Within RPBE, Nb in Im-3m (in shear on (112) along [11-1], other stresses relaxed) (remark: not checked against measurements; in r2SCAN an instability sets in before the peak) is found to have a critical engineering shear strain at the stress peak of 42 %.
Within RPBE, SiC in F4̄3m (in shear on (110) along [1-10], other stresses relaxed) (remark: not checked against measurements; another distortion may set in much earlier) is found to have a critical engineering shear strain at the stress peak of 49 %.
Within r2SCAN, CdTe in F4̄3m (in shear on (110) along [1-10], other stresses relaxed) (remark: not checked against measurements; in r2SCAN an instability sets in before the peak) is found to have a critical engineering shear strain at the stress peak of 59.5 %.
Al₃Sc in Pm3̄m (L12 structure, in shear on (001) along [100], other stresses relaxed) was studied in RPBE (remark: not checked against measurements; in r2SCAN an instability sets in before the peak; the crystal gives way abruptly), where its critical engineering shear strain at the stress peak equals 29.8 %.